First-principles data

crystal & space group & system & theory & remark & result \\
\hline
K atom dissolved interstitially in amorphous Ru72B28 & - & relaxed from the largest voids, mean over sites & r2SCAN & not checked against measurements; a learned potential made the glass & solution energy (against bulk K) 4.53 eV \\
CoSi2 & Fm-3m & point defect Nb_Co, rich limits set by the pure elements or spontaneous vacancies, ignoring other compounds & optB86b-vdW on r²SCAN geometries & not checked against measurements & solution energy (Co-rich, Nb from bulk Nb) 2.74 eV; solution energy (Si-rich, Nb from bulk Nb) 1.40 eV \\
amorphous TiSi2O6 & - & one N2 molecule, at one cell's lowest site, centred 3.12 Å from the nearest atom of the undisturbed glass, closest contact N to Ti 2.60 Å & rev-vdW-DF2 on r²SCAN+rVV10 geometries & not checked against measurements; a learned potential made the glass; bonds of the glass change & solution energy (from the free gas, negative if bound) -0.35 eV \\
Ni atom dissolved interstitially in amorphous Zn2SiO4 & - & charge +1, Fermi level at mid-gap, mean over cells' lowest sites & r²SCAN+rVV10 on r²SCAN geometries & not checked against measurements; a learned potential made the glass & solution energy (against bulk Ni) 0.43 eV; solution energy (against a free Ni atom) -4.42 eV \\
TaC & Fm-3m & point defect Re_Ta, rich limits set by the pure elements or spontaneous vacancies, ignoring other compounds & r2SCAN & not checked against measurements & solution energy (Ta-rich, Re from bulk Re) 2.09 eV; solution energy (C-rich, Re from bulk Re) 1.46 eV \\
Ni2Si & Pnma & point defect W_Ni, the lowest of the inequivalent sites & optB86b-vdW on r²SCAN geometries & not checked against measurements & solution energy (against bulk W and bulk Ni) 1.45 eV \\
TiSi2 & Cmcm & point defect Mo_Ti & r2SCAN & not checked against measurements & solution energy (against bulk Mo and bulk Ti) 1.33 eV \\
OsAl & Pm-3m & Ag on Al's site & r2SCAN & not checked against measurements & solution energy (against bulk Ag and bulk Al) 3.74 eV \\
NiSi2 & Fm-3m & point defect Mn_Ni, rich limits set by the pure elements or spontaneous vacancies, ignoring other compounds & RPBE on r²SCAN geometries & not checked against measurements & solution energy (Ni-rich, Mn from bulk Mn) -0.21 eV; solution energy (Si-rich, Mn from bulk Mn) -1.15 eV \\
TiN & Fm-3m & point defect In_Ti & optB86b-vdW on r²SCAN geometries & not checked against measurements & solution energy (against bulk In and bulk Ti) 6.22 eV \\
In atom dissolved interstitially in amorphous HfO2 & - & charge 0, mean over cells' lowest sites & r2SCAN & not checked against measurements; a learned potential made the glass; charge or spin leaves the guest in some cells & solution energy (against bulk In) 2.51 eV; solution energy (against a free In atom) 0.11 eV \\
Ru2Al3 & I4/mmm & point defect Rh_Ru, rich limits set by the pure elements or spontaneous vacancies, ignoring other compounds & optB86b-vdW on r²SCAN geometries & not checked against measurements & solution energy (Ru-rich, Rh from bulk Rh) -0.78 eV; solution energy (Al-rich, Rh from bulk Rh) -2.46 eV \\
IrO2 & P42/mnm & point defect Li_Ir & RPBE on r²SCAN geometries & not checked against measurements & solution energy (against bulk Li and bulk Ir) -2.03 eV \\
Ni3Si & Pm-3m & point defect Ca_Ni & PBEsol on r²SCAN geometries & not checked against measurements & solution energy (against bulk Ca and bulk Ni) 3.09 eV \\
an extra Mn atom in amorphous Si3N4 & - & charge +3, Fermi level at mid-gap, mean over cells' lowest sites & HSE06 on r²SCAN geometries & not checked against measurements; a learned potential made the glass; charge or spin leaves the guest in some cells; the guest binds to a flaw of the glass in some cells; the glass settled further in some cells & solution energy (against a free Mn atom) -0.28 eV \\
TiC & Fm-3m & point defect Sn_C, rich limits set by the pure elements or spontaneous vacancies, ignoring other compounds & RPBE on r²SCAN geometries & not checked against measurements & solution energy (Ti-rich, Sn from bulk Sn) 5.95 eV; solution energy (C-rich, Sn from bulk Sn) 6.45 eV \\